Simulation summary

- dihafnium silicide (Hf2Si) [I4/mcm, no. 140], 0.2 atomic percent excess silicon: RPBE + dilute-defect thermodynamics (remark: the same calculation in r2SCAN missed its lab check on diffusion in compounds; a lower path may exist) effective diffusion activation energy, interstitial Hf, c direction, 300 °C, including formation and migration contributions 8.62 eV